Calculated properties

Task: estimate the HSE12s result for a Be substitutional on Sn in Cu3Sn (P63/mmc, No. 194) (1 in 6).
Answer: electronic density of states near the Fermi level (within about 0.4 eV) 0.226 states/eV per atom

Q: What does r²SCAN give for Mg2CdZnO4 (P4/mmm, No. 123)?
A: The theoretical largest Eg near the Fermi energy is 1.226 eV and the theoretical E_LUMO − E_HOMO is 1.226 eV.

Task: estimate the r²SCAN result for a (110)-cut slab of Hf4C3N (about 11 Å thick ({100} on the underlying cubic axes), with Ge for the outermost C).
Answer: work function 4.44 eV

Task: estimate the optPBE-vdW result for a Li substitutional on Mg in antiperovskite MgCo3C (Pm-3m, No. 221) (1 in 8).
Answer: electronic density of states near the Fermi level (within about 0.4 eV) 0.935 states/eV per atom, electron spin polarization in an energy window around EF -28.02 % and largest local spin magnetic moment μ_spin 0.441 μB

Task: estimate the SevenNet-0 (machine-learned potential) result for LiAlSiGeO6 (P2, No. 3).
Answer: formation energy per atom -2.48 eV per atom

Task: estimate the r²SCAN result for Se substituting for S (3-fold site) in Mo6TlS8 (R-3) (1 in 16).
Answer: electronic density of states near the Fermi level (within about 0.4 eV) 0.570 states/eV per atom

Task: estimate the PBEsol result for the (100) surface of perovskite SrHfS3 (Pnma) (7.0 Å film).
Answer: ionization potential (IP) 6.05 eV

Task: estimate the SevenNet-l3i5 (machine-learned potential) result for a (110)-oriented surface of Pt5Cu (C2/m, No. 12) (10.7 Å film).
Answer: surface energy 1.49 J/m²

Q: What does r²SCAN give for neutral interstitial Cs in Cs2NaInBr6 (Fm-3m, No. 225) (30-atom cell)?
A: The largest displacement of a host atom is 1.552 Å.

Task: estimate the mBEEF result for a Ba substitutional on Rb in Rb2PdAgF6 (I4/mmm, No. 139) (1 in 6).
Answer: electronic density of states near the Fermi level (within about 0.4 eV) 0.317 states/eV per atom

Task: estimate the r²SCAN result for a (101)-oriented surface of Hf4ZnGa (P4/mcc, No. 124) (6.1 Å film).
Answer: average distance from each atom to its closest neighbor 2.738 Å, slab thickness d between the centres of the outermost atoms 4.427 Å and minimum distance between any two atoms 2.606 Å

Task: estimate the HSE12s result for a (010)-oriented surface of RaS2 (C2/c, No. 15) (7.2 Å film).
Answer: ionization potential (IP) 3.97 eV

Q: What does LDA give for a Ga substitutional on Sn (site 2 of 4) in Sn4Si3Ge5 (Cm, No. 8) (6.25% Ga)?
A: The electronic density of states near the Fermi level (within about 0.4 eV) is 0.100 states/eV per atom.

Task: estimate the HSE06 result for a Zr substitutional on In in chalcopyrite CuInTe2 (1 in 10).
Answer: a-axis length 6.242 Å, c lattice constant 12.59 Å, ⟨d⟩ from the doped site to its 4 NNs 2.815 Å and volume change per atom 0.273 %

Q: What does HSE06 give for a (100)-oriented surface of Sr2Pd2Bi3 (C2/m, No. 12) (15.9 Å film)?
A: The work function is 3.09 eV.

Q: What does LDA give for a (110)-oriented surface of Ca5Mg4Y (P4/mmm, No. 123) (5.5 Å film)?
A: The work function is 1.87 eV.

Task: estimate the HSE06 result for a Nb substitutional on W in WIrO6 (Fm-3m, No. 225) (1 in 4).
Answer: electronic density of states near the Fermi level (within about 0.4 eV) 0.347 states/eV per atom

Q: What does optB88-vdW give for ZrSnS4 (Imma, No. 74)?
A: The formation energy per atom is -1.16 eV per atom.

Task: estimate the PBEsol result for La4Fe3CoSn4N4 (I-42m, No. 121).
Answer: mean atomic volume 17.8 Å³/atom

Task: estimate the HSE06 result for a neutral S vacancy (3-fold site) in Ba2LaCu5S6 (C2/m, No. 12) (42-atom cell).
Answer: theoretical largest Eg near the Fermi energy 1.518 eV and theoretical E_LUMO − E_HOMO 1.518 eV

Task: estimate the HSE06 result for the (11-20) surface of Sr3Bi2 (P-3m1) (5.6 Å film).
Answer: theoretical band-gap energy 0.80 eV

Q: What does r²SCAN give for Al6AsP5 (R3, No. 146)?
A: The hole conductivity effective mass (directional harmonic mean) is 0.449 m0 and the median of the energy distribution of optical transitions is 5.235 eV.

Q: What does r²SCAN give for the (10-10) surface of Y3PtAl3Si2 (P-62m) (17.8 Å film)?
A: The theoretical band-gap energy is 0.00 eV.

Task: estimate the PBEsol result for a Sb substitutional on Te (next to 3 Hg and 1 Zn) in Hg2Zn2S3Te (Pm, No. 6) (1 in 4) (remark: doubtful).
Answer: total magnetic moment per cell 0.182 μB and largest local spin magnetic moment μ_spin 0.033 μB

Q: What does r²SCAN give for Ca2Ag (I4/mcm, No. 140)?
A: The formation energy per atom is -0.22 eV per atom.

Task: estimate the rVV10 result for a (110)-oriented surface of B1 SrS (10.6 Å film).
Answer: ionization potential (IP) 4.18 eV

Task: estimate the HSE06 result for ZnSn3Te4 (P4/mmm, No. 123).
Answer: electronic density of states near the Fermi level (within about 0.4 eV) 0.186 states/eV per atom

Q: What does vdW-DF2 give for a neutral Ir vacancy in Hf5IrNi2 (Fmmm) (32-atom cell, from the pure elements) (remark: doubtful: it includes the strain energy of another functional's geometry)?
A: The energy of formation is 3.60 eV.

Task: estimate the r2SCAN+D3(BJ) result for a neutral Se vacancy in SnSSe (P63mc, No. 186) (24-atom cell, from the pure elements).
Answer: energy of formation 1.69 eV

Q: What does TM give for a (110)-oriented surface of IrRh2Pt (P4/mmm, No. 123) (3.8 Å film)?
A: The work function is 5.54 eV.

Task: estimate the PBEsol result for a (11-20)-oriented surface of CsNdS2 (R-3m, No. 166) (6.3 Å film).
Answer: ionization potential (IP) 3.24 eV

Task: estimate the rev-vdW-DF2 result for an atomically thin sheet of WMo2O8 (P-3m1, No. 164) (2 layers).
Answer: electronic density of states near the Fermi level (within about 0.2 eV) 0.263 states/eV per atom